Calculated properties

| Crystal | Symmetry | System | Theory | Remark | Result | expt. |
|---|---|---|---|---|---|---|
| CoTeI | Pmmn | +1.6% uniaxial strain along [100] | rVV10 | - | density of states within about 0.2 eV of the Fermi energy 0.508 states/eV per atom; ΔE vs. the undeformed cell 2.200 meV atom⁻¹; uniaxial normal stress (compression negative) 1.611 GPa | - |
| brookite TiO2 | Pbca | +2.25% shear strain between [100] and [001] | GFN1-xTB (tight binding) | without LO-TO splitting | highest phonon wavenumber at q = 0 (without LO–TO splitting) 744 1/cm | unstrained TiO2 (rutile, P42/mnm): highest zone-centre phonon = 826 cm⁻¹ (B2g, highest Raman-active mode) |